Calculated properties

Q: What does r2SCAN with semicore states give for an O atom (bonded to 1 In, 1 Ga and 1 Zn at 1.85 to 2.19 Å) in amorphous InGaZnO4 of low density (4.75 g/cm³) (defect-free, quenched sample 1) (remark: such values missed their lab check; a learned potential made the glass)?
A: The ¹⁷O quadrupolar coupling constant C_Q is 4.63 MHz.